First-principles data

Within r²SCAN+U, NiSr2PoO6 [Fm-3m, no. 225] is found to have a mean atomic volume of 13.2 Å^3/atom.
Within r2SCAN meta-GGA, NbLi2F6 [P-31m, no. 162] is found to have a heat of formation of -3.26 eV atom⁻¹.
VOBrCl [C2, no. 5] was studied in r²SCAN+rVV10, where its density equals 3.80 g/cm3, its E_hull (compound itself excluded from the hull) equals 1 meV per atom and its cohesive energy per atom equals 4.46 eV atom⁻¹.
GdScWO6 [P321] was studied in a learned potential, harmonic, on a structure that the potential relaxed and DFT didn't, where its wavenumber of the lowest-lying q = 0 optical phonon computed with an ML potential (negative for an unstable mode) equals 56 cm^-1, its MLIP highest zone-center phonon frequency without the non-analytical correction equals 831 cm^-1, its phonon ω_min over cell-doubling q (ML potential, < 0 if imaginary) equals 30 cm^-1, its most negative phonon frequency (MLIP, 0 if no imaginary modes) equals 0 cm^-1, its phonon ω_max (MLIP) equals 841 cm^-1 and its first moment of the normalised phonon DOS from a machine-learned potential equals 365 cm^-1.
Within HSE06 hybrid DFT, IrSbS [Pca2_1, no. 29] is found to have a theoretical band gap Eg of 1.82 eV.
Within r2SCAN meta-GGA, UAu2Al2 [P4/nmm] is found to have a heat of formation of -0.53 eV atom⁻¹.
In the lab, SnNbS2 (P63/mmc) shows a density of 5.51 g/cm³ (X-ray density, X-ray powder diffraction). SnNbS2 [P63/mmc] was studied in r²SCAN+rVV10, where its density equals 5.48 g/cm3, its E_hull (compound itself excluded from the hull) equals -20 meV per atom, its cohesive energy per atom equals 5.11 eV atom⁻¹ and its density of states at the Fermi level equals 0.27 per eV per atom.
Within r2SCAN meta-GGA, Ga3PdGd6 [C2/m, no. 12] is found to have a mean atomic volume of 25.2 Å^3/atom.